{"compound": "Tl3TaSe4", "space_group": "I-43m", "method": "HSEsol", "remark": "without LO-TO splitting", "ω_max(Γ) [cm⁻¹]": 282}
{"compound": "ordered Cd0.75Zn0.25Te", "space_group": "P-43m", "system": "gap: own, wavelength: 589, thickness: 500", "method": "r²SCAN", "calculated absorption onset relative to the band gap [eV]": 0.04, "calculated Kane energy E_P of the lowest direct interband transition [eV]": 12.61, "real refractive index (589 nm)": 3.05, "birefringence Δn at 589 nm": 0.000}
{"compound": "TiTa2C2", "space_group": "C2/c", "method": "r²SCAN", "G [GPa]": 105, "tensile modulus [GPa]": 275}
{"compound": "TlCu4S3", "space_group": "P4/mmm", "method": "r²SCAN", "average volume per atom [Å³/atom]": 17.5}
{"compound": "Sr3Zn3Al2", "space_group": "Cmcm", "method": "r²SCAN, intrinsic part, bands filled at 300 K", "collinear spin Hall conductivity from r2SCAN with spins parallel to the spin current [ħ/e S/cm]": 43, "spin Hall conductivity σ_SH from the r2SCAN meta-GGA [ħ/e S/cm]": 26}
{"compound": "monazite-type CaSeO4", "method": "r²SCAN+rVV10, harmonic", "r2SCAN frequency of the lowest optical mode at Γ (negative values denote imaginary frequencies) [cm⁻¹]": 67, "r2SCAN wavenumber of the highest optical mode at Γ excluding the non-analytical term [cm⁻¹]": 915, "lowest phonon frequency at cell-doubling wave vectors from r2SCAN (negative values denote imaginary modes) [cm⁻¹]": 46, "largest imaginary phonon frequency (r2SCAN, given as negative, 0 if none) [cm⁻¹]": 0, "highest lattice vibrational frequency from the r2SCAN meta-GGA [cm⁻¹]": 958, "centre of gravity of the r²SCAN vibrational density of states [cm⁻¹]": 390}
{"compound": "Sc3Zn2Al", "space_group": "Cmmm", "method": "r²SCAN+rVV10", "bulk elastic modulus [GPa]": 84}
{"compound": "NaSrBP2O8", "space_group": "Cc", "system": "(010) surface", "method": "r²SCAN", "ionization energy [eV]": 6.61}
{"compound": "Pb4BiFeTi4O15", "space_group": "Cmm2", "method": "r²SCAN+U", "density [g/cm³]": 7.58, "formation energy ΔE_cp relative to the most competing phases [meV atom⁻¹]": 6}
{"compound": "wurtz-stannite Cu2CdSiSe4 (0 1 0)", "method": "r²SCAN+rVV10", "surface energy per unit area [J/m^2]": 0.32}
{"compound": "calcite-type ScBO3", "space_group": "R-3c", "system": "temperature: 300, carriers: electrons, doping: 19", "method": "r²SCAN", "longitudinal modulus C_L as entered in AMSET [GPa]": 293}
{"compound": "AlAsO3 (0001)", "space_group": "R-3", "method": "r²SCAN", "ionization energy [eV]": 6.00}
{"compound": "La5IrS4 (3 1 0)", "space_group": "I4/m", "method": "r²SCAN", "work function φ [eV]": 2.52}
{"compound": "NdTiTaO6", "space_group": "Pna21", "method": "r²SCANh", "average volume per atom [Å³/atom]": 12.2}
{"compound": "Cu2SiS3", "space_group": "Cmc2_1", "system": "temperature: 600, carriers: holes, doping: 19", "method": "r²SCAN's bands with HSE06+D3's correction to the gap (with spin-orbit coupling)", "bandgap calculated with spin–orbit coupling (SOC) [eV]": 2.47, "observed": "Cu2SiS3 (phase not stated): band gap = 2.56 eV"}
{"compound": "MnIrO4", "space_group": "I4_1md", "method": "r²SCAN+rVV10", "bulk elastic modulus [GPa]": 277}